{"formula": "HfTi₂TaO₈ (hafnium titanium tantalum oxide)", "sg": "Cmmm, no. 65", "xc": "PBEsol", "largest local spin magnetic moment μ_spin [μB]": 0.371}
{"formula": "V2WMoS8", "sg": "Pmm2", "case": "-0.75% biaxial strain in the (010) plane", "xc": "LDA", "V/N [A^3/atom]": 16.2}
{"formula": "Y₃Pd₄FeSn₅ intermetallic", "sg": "C2/m, no. 12", "xc": "PBE", "largest local spin magnetic moment μ_spin [μB]": 2.370}
{"formula": "stannite-type Cu₂ZnGeSe₄", "xc": "vdW-DF2", "remark": "doubtful: it includes the strain energy of another functional's geometry", "ΔEf [eV atom⁻¹]": -0.24}
{"formula": "Ti₂TaAlC₂ (titanium tantalum aluminum carbide)", "sg": "P6₃/mmc, no. 194", "xc": "LDA", "remark": "doubtful: it includes the strain energy of another functional's geometry", "ΔEf [eV atom⁻¹]": -0.82}
{"formula": "FeRu intermetallic", "sg": "P4/mmm, no. 123", "case": "+0.5% uniaxial strain along [100]", "xc": "SevenNet-l3i5 (machine-learned potential)", "frequency of the lowest Γ-point optical mode (negative values denote imaginary frequencies) [1/cm]": 105.9}
{"formula": "HfSnGe₂O₈", "sg": "I4̄, no. 82", "xc": "r²SCAN", "conduction-band effective mass [m0]": 0.31}
{"formula": "Sn₂PbSiO₈", "sg": "P2, no. 3", "xc": "HSE06@PBE", "computed Eg^dir [eV]": 2.598}
{"formula": "TiTaRuPt intermetallic", "sg": "Pmmm, no. 47", "xc": "r²SCAN", "density of states within about 0.2 eV of the Fermi energy [states/eV per atom]": 0.908, "Fermi-surface average of vF [10⁵ m/s]": 4.533}
{"formula": "ordered Na₀.₇₅Li₀.₂₅Br₀.₂₅Cl₀.₇₅", "sg": "Imm2, no. 44", "xc": "SevenNet-l3i5+D3(BJ) (machine-learned potential)", "ΔEf [eV atom⁻¹]": -1.82}
{"formula": "NaBa₄Bi₃O (sodium barium bismuth oxide)", "sg": "I4/mcm, no. 140", "case": "+1% uniaxial strain along [001]", "xc": "PBEsol", "V/N [A^3/atom]": 35.8}
{"formula": "Zn₆SSe₄Te", "sg": "P3m1, no. 156", "xc": "PBE", "Debye characteristic temperature from elastic data [K]": 263.6}
{"formula": "Ti2Nb3CN4", "sg": "Immm", "xc": "PBE", "ΔEf [eV atom⁻¹]": -1.36}
{"formula": "Sn5Pb3O8", "sg": "P4mm", "xc": "rVV10", "V/N [A^3/atom]": 19.5}
{"formula": "hexagonal La₂O₃", "xc": "LDA", "remark": "doubtful", "conduction-band effective mass [m0]": 1.39}
{"formula": "Li₈PbO₆ (lithium lead oxide)", "sg": "R3̄, no. 148", "case": "+1.6% uniaxial strain along [0001], other dimensions held", "xc": "PBEsol", "computed band gap [eV]": 2.40}
{"formula": "GeSn2O3", "sg": "P21/m", "xc": "PBEsol", "mean distance between the germanium site and the 4 closest atoms [angstrom]": 2.060}
{"formula": "HfZrSn2Te8", "case": "sheet", "xc": "r²SCAN", "cell length a [angstrom]": 4.040, "cell length b [angstrom]": 14.32, "average nearest-neighbor distance [angstrom]": 2.901, "thickness excluding van der Waals radii [angstrom]": 3.625, "shortest Hf–neighbor distance in the first coordination shell [angstrom]": 2.849, "maximum first-shell Hf–neighbour separation r_max [angstrom]": 2.949}
{"formula": "HfTa₃O₈ (hafnium tantalum oxide)", "sg": "P4/mmm, no. 123", "xc": "PBE", "computed band gap [eV]": 0.00}
{"formula": "KCrF₃ (potassium chromium fluoride)", "sg": "Pm3̄m, no. 221", "xc": "PBEsol", "net magnetization [μ_B/atom]": 0.80}
{"formula": "SnPb₅C₄Ge₂", "sg": "P3m1, no. 156", "case": "at 1 GPa", "xc": "PBEsol", "V/N [A^3/atom]": 21.0}
{"formula": "Al₃B₅As₈", "sg": "P3m1, no. 156", "xc": "r²SCAN+D3(BJ)", "density of states within about 0.4 eV of the Fermi energy [states/eV per atom]": 0.287}
{"formula": "La2Ag4PbGa", "sg": "R-3m", "xc": "PET-MAD-S 1.6 (machine-learned potential)", "V/N [A^3/atom]": 23.1}
{"formula": "HfO2", "sg": "P42/nmc", "case": "at 8 GPa", "xc": "BLYP", "conduction-band effective mass [m0]": 0.79}